Computed values

Formula & Symmetry & System & Functional & Remark & Result \\
\hline
Co & P63/mmc & cleavage through a sheet of interstitial H in the (0001) plane, 19.12 H per nm² or 1 per primitive cell of the plane, neutral cell, cut between atomic planes 1.98 Å apart & r2SCAN+rVV10 on rescaled PBEsol geometries & not checked against measurements & change in the rigid work of separation per H atom (from the pure crystal's) -0.49 eV; peak traction (in rigid separation, estimated at PBEsol's peak opening) 28.0 GPa; relative change in the peak traction (from the pure crystal's, estimated at PBEsol's peak opening) -24.4 % \\
Si & Fd3̄m, no. 227 & cleavage along a (111) plane decorated with H interstitials, H areal density 3.9 nm⁻², i.e. 1 per 2 in-plane primitive cells, uncharged cell, interlayer spacing 2.36 Å at the cut & r2SCAN+rVV10 on r2SCAN geometries & not checked against measurements & change in the rigid work of separation per H atom (from the pure crystal's) -2.29 eV; peak traction (in rigid separation, estimated at r2SCAN's peak opening) 13.6 GPa; relative change in the peak traction (from the pure crystal's, estimated at r2SCAN's peak opening) -40.3 % \\